With optB88-vdW//rev-vdW-DF2, we obtain for CH3Cl adsorbed on Al-terminated D023-ZrAl3(110) (remark: the same calculation in rev-vdW-DF2 missed its lab check) a binding energy to the surface (negative if bound) of -0.40 eV and a formation energy relative to CH4(g), HCl(g) and H2(g) of 0.42 eV. Calculations on N2H4* → NH2NH* + H* on Mo(110) already carrying 7.1 × 10¹⁴ CO/cm² (cell cross-section 1.12 nm^2) with rev-vdW-DF2 yield a breaking N-H bond distance at the TS of 1.46 angstrom, a TS imaginary mode frequency with a frozen slab (absolute value) of 1319 cm⁻¹, a net adsorbate charge at the transition state from Bader analysis of -0.22 e and a ΔZPE‡ (forward) of -0.24 eV. With r2SCAN+rVV10, we obtain for Pca2₁ Hf0.5Zr0.5O2 with 6.25% K on cation sites, compensated by vacancies on 4.69% of O sites (relaxed lattice parameters and positions (zero stress), one Hf15Zr15K2O61 SQS, no configurational averaging) (remark: not checked against measurements; a more distorted form of the stress-free polar phase is lower) a VRH bulk modulus of 191 GPa and a Hill shear modulus, GH of 95 GPa. With r2SCAN, we obtain for an O atom (bonded to 2 In, 1 Ga and 1 Zn; 3.24 Å from the defect) at an O vacancy holding one H (charge -1; as H on metal; the missing O was bonded to 1 In and 2 Ga; nearest metals Ga at 1.7 Å, Ga at 1.8 Å, In at 2.4 Å, Zn at 2.8 Å and Zn at 3.2 Å) in amorphous InGaZnO4 (remark: not checked against measurements; a learned potential made the glass; metals trap two of the electrons, and in HSE06 such forms are almost never as stable as charge +1; without the cell's charged background, about 0.2 eV higher per unit of positive charge; with the core hole its sign may differ) an initial-state contribution to the O 1s binding energy shift from the average over O atoms in the defect-free film of 0.01 eV and an initial-state oxygen 1s core-electron binding energy minus that of the same atom without the defect of 0.05 eV. With ωB97M-V//ωB97X-D3(BJ), we obtain for an intermediate formed when PtF6 undergoes gas-phase ligand exchange with SiH2I2 to yield PtF5I and SiH2FI (triplet, whose only reacting bonds are the old Pt-F and the new Si-F) (remark: not checked against measurements; strong spin-orbit coupling is left out) a ΔH_298 with respect to the isolated reactants of -351.8 kJ mol⁻¹. Calculations on substitutional Bi on the Ga site (Bi_Ga) in zinc blende gallium antimonide (F-43m, #216) with HSE06 (remark: an unsure finite-size correction; unreliable, as a larger cell changes the relaxation energy greatly) yield a Franck–Condon shift for hole capture at charge 0 of 0.43 eV and an average phonon energy for hole capture in charge state 0 of 9 meV. With r2SCAN+rVV10, we obtain for a top Hf atom (originally bonded to 6 F; already out on the surface, 6.3 Å from its lattice site) carrying 4 tfac (the surface has 4 F fewer; tfac = trifluoroacetylacetonate) on fluorinated (-111)-oriented slab of monoclinic HfO2 with 18.3 × 10¹⁴ fluorine atoms per cm² (surface: rebuilt, cell area: 1.31 nm²) (remark: crowded by its periodic images; includes a rearrangement of the surface; the surface has many rebuilt forms, and lower ones may exist; the surface is metastable, as it has a lower form) a Bader charge on Hf of 2.81 e, a total Bader charge of the ligands of -2.58 e, an outward relaxation of the Hf atom of 0.46 angstrom, a minimum Hf-surface bond length of 2.10 angstrom and a number of bonds anchoring the hafnium atom to the surface that remain of 1. With binary-encounter-Bethe (BEB) theory on G0W0 levels//ωB97X-D3(BJ), we obtain for gaseous PhNMe2 (name: N,N-dimethylaniline) (remark: not checked against measurements) a Maxwellian electron-impact ionization rate coefficient at Te = 2 eV of 1.1e-15 m³/s, a Maxwellian electron-impact ionization rate coefficient at Te = 3 eV of 6.5e-15 m³/s, a Maxwellian electron-impact ionization rate coefficient at Te = 5 eV of 3.5e-14 m³/s and a Maxwellian electron-impact ionization rate coefficient at Te = 10 eV of 1.7e-13 m³/s.